DFT results

Formula, Space group, Theory, Average volume per atom [Å^3/atom]
ScAgSe2, P-42_1m, r²SCAN, 22.0
ScNbO4, C2/m, LDA, 13.1
Sr2PdZnN, P4/mmm, HSE06, 21.8
YWB4, P6/mmm, SCAN, 10.0